Calculated properties

tetragonal TiAl₃ (I4/mmm), complex formed by carbon at an interstitial site and a titanium vacancy, D022 structure by LAK + defect scattering theory (remark: not checked against measurements; probably only metastable against splitting into two defects) => residual resistivity in the dilute limit (averaged over directions) 34.5 μΩ cm per at.%
rhombohedral MoAl₅ (R3̄c), complex formed by oxygen at an interstitial site and an aluminum vacancy, vacancy on the 18e Al site by PBEsol + defect scattering theory (remark: not checked against measurements) => residual resistivity in the dilute limit (averaged over directions) 31.7 μΩ cm per at.%
cubic NiSi₂ (Fm3̄m), added Al atom, having taken the site of one Si, which it pushed off by r2SCAN + defect scattering theory (remark: not checked against measurements; the real crystal may never be dilute in its defects; less reliable, as a host atom has left its site) => residual resistivity in the dilute limit 26.9 μΩ cm per at.%
monoclinic AlCu (C2/m), chlorine at an interstitial site, having pushed one Cu off its site, cell with β = 125° by r2SCAN + defect scattering theory (remark: not checked against measurements; less reliable, as a host atom has left its site) => residual resistivity in the dilute limit (averaged over directions) 26.4 μΩ cm per at.%, residual resistivity in the dilute limit (along a) 32.9 μΩ cm per at.%, residual resistivity in the dilute limit (along b) 22.2 μΩ cm per at.%, residual resistivity in the dilute limit (along c) 23.8 μΩ cm per at.%
Al8Mo3 (C2/m), interstitial C next to a vacancy of Al, vacancy on the 4i Al site whose nearest neighbor is Al at 2.68 Å, cell with β = 101° by PBEsol + defect scattering theory (remark: not checked against measurements; only the initial slope, as a whole at.% may add far less; may not be converged with the cell's size) => residual resistivity in the dilute limit (averaged over directions) 6310 μΩ cm per at.%
PtAl2 (Fm-3m), O at a vacancy of Pt near Pt on Al's site by LAK + defect scattering theory (remark: not checked against measurements) => residual resistivity in the dilute limit 17.4 μΩ cm per at.%
monoclinic AlAu (P2₁/m), complex formed by nitrogen at an interstitial site and an aluminum vacancy, vacancy on the 2e Al site whose nearest neighbor is Au at 2.61 Å, cell with β = 92° by PBEsol + defect scattering theory (remark: not checked against measurements; a host atom left its site as it relaxed; may depend on the cell's size; only metastable, as the same atoms are lower as a pair) => residual resistivity in the dilute limit (averaged over directions) 31.8 μΩ cm per at.%